DFT results

rev-vdW-DF2 predicts that AlCl2 adsorbate on RuAl(100), Al-terminated has a closest Al(ads)–Ru(surf) contact of 2.38 angstrom, a shortest bond between an Al atom of the adsorbate and an Al atom of the surface of 2.78 angstrom, a closest Cl(ads)–Al(surf) contact of 2.71 angstrom and a max. Al-Cl bond length (adsorbate) of 2.21 angstrom.

r²SCAN+rVV10 predicts that AlH3(NMe3) adsorbed on Ru(0001), with a full layer of H in fcc hollows (coverage 0.99 per nm², intact) has a shortest bond length between an Al atom of the adsorbate and an Ru atom of the surface of 2.59 angstrom, a shortest bond length between an H atom of the adsorbate and an Ru atom of the surface of 1.66 angstrom, a largest adsorption-induced change in Al-H bond length of 0.184 angstrom and a largest adsorption-induced change in Al-N bond length of 0.080 angstrom.